First-principles data

Crystal & Space group & Method & Magnetic moment per atom [μB/atom] \\
\hline
W$_5$Si & P4/mmm & DFT (r2SCAN) & 0.00 \\
NiZnLa$_2$S$_6$ & P2$_1$2$_1$2$_1$ & r2SCAN+rVV10 & 0.00 \\
PtCu$_2$Si & Pnma & DFT (r2SCAN) & 0.00 \\
CaBiSiO4Cl & P2/c & r2SCAN+rVV10 & 0.00 \\